Simulation summary

Within DFT-HSE06, As substituting for N next to the F interstitial (As(N)–F(i)) in wurtzite gallium mononitride in P63mc, no. 186 (charge 0, spin 1/2, about Cs symmetry, nucleus: N with 4 Ga at 1.92 to 1.98 Å, 3.17 Å from the atom with the most spin) (remark: this charge is never the stable one) is found to have a p-orbital spin population in the atom's PAW sphere of 0.071 electrons.
Cr on Si's site in Si2N2O in Cmc21 (charge -1, spin 3/2, about C1 symmetry, nucleus: N with 2 Si at 1.67 to 1.68 Å and 1 Cr at 1.91 Å, 1.91 Å from the atom with the most spin) was studied in DFT-HSE06, where its p-orbital spin population in the atom's PAW sphere equals -0.005 electrons.
A Si antisite on the Hf site next to a vacant O site (SiHf–VO) in HfSiO4 (hafnium(IV) silicate) in I41/amd, no. 141 (charge -1, spin 1/2, about C1 symmetry, nucleus: O with 1 Si at 1.61 Å and 1 Hf at 2.02 Å, 2.54 Å from the atom with the most spin) was studied in DFT-HSE06, where its p-orbital spin population in the atom's PAW sphere equals 0.024 electrons.
Ca substituting for Al next to Li substituting for Al (CaAl–LiAl) in wurtzite aluminium nitride (charge -2, spin 1/2, about Cs symmetry, nucleus: N with 3 Al at 1.82 to 1.83 Å and 1 Li at 1.98 Å, 3.07 Å from the atom with the most spin, mean of 2 alike) was studied in DFT-HSE06, where its p-orbital spin population in the atom's PAW sphere equals 0.018 electrons.